Compound & Space group & System & Functional & Result \\
\hline
CdTe & - & Os_Cd center, charge +2, atom: Te with 1 Os at 2.55 Å and 3 Cd at 2.99 Å, 2.6 Å from the defect & r²SCAN & Te Bader charge q (ground state) -0.31 e; defect-induced change in the Bader charge on tellurium 0.29 e \\
zinc-blende GaAs & F-43m & B on Ga's site next to Te on As's site, charge +1, atom: Te with 1 B at 2.39 Å and 3 Ga at 2.72 Å, part of the defect & r²SCAN & Te Bader charge q (ground state) -0.37 e \\